DFT results

Formula & Symmetry & System & Theory & Remark & Result \\
\hline
Mg$_2$CdTeSe$_2$ & #9 & - & r²SCAN & - & mean atomic volume 29.3 Å3/atom \\
Mg$_2$PtGaO$_6$ & #146 & - & HSE & - & elastic constant C$_{33}$ 291.2 GPa; elastic constant C$_{44}$ 85.23 GPa; VRH Poisson's ratio 0.320; longitudinal sound velocity v$_l$ (polycrystalline) 6.739 km s⁻¹; polycrystalline transverse sound velocity 3.470 km s⁻¹; Debye temperature from elastic constants 534.6 K \\
Ag2HgSnS4 & I-42m & - & PET-OMat-S (machine-learned potential) & - & shear modulus (VRH average) 15.40 GPa; VRH-averaged elastic modulus E 41.91 GPa; elastic constant C$_{11}$ 60.81 GPa; elastic constant C$_{12}$ 45.18 GPa; elastic constant C$_{13}$ 43.80 GPa; elastic constant C$_{33}$ 63.95 GPa \\
Ti$_3$CuAl$_2$ & #10 & - & DFT-LDA & doubtful: it includes the strain energy of another functional's geometry & formation energy per atom -0.29 eV per atom \\
MgCu2GeO4 & I-4 & - & MACE-MPA-0 (machine-learned potential) & without LO-TO splitting & highest-frequency Γ mode without LO–TO splitting 648 cm-1 \\
CaMg$_2$P$_2$ & #164 & - & GGA-PBEsol & - & elastic constant C$_{33}$ 99.11 GPa; elastic constant C$_{44}$ 48.76 GPa; highest Gamma-point phonon wavenumber of the calculated cell 327.6 cm-1; VRH Poisson's ratio 0.209; longitudinal sound velocity v$_l$ (polycrystalline) 7.072 km s⁻¹; polycrystalline transverse sound velocity 4.290 km s⁻¹ \\
In$_2$Al$_2$N$_3$P & #8 & +1.5% [001] uniaxial strain, lateral dimensions fixed & DFT-LDA & - & E$_{strained}$ − E$_{unstrained}$ 2.238 meV/atom; stress along the uniaxial loading direction (positive for tension) 3.218 GPa \\
CrMn$_2$Ni & #225 & (001) in-plane biaxial strain of +1.2% & optPBE-vdW & doubtful; without LO-TO splitting & highest-frequency Γ mode without LO–TO splitting 244 cm-1 \\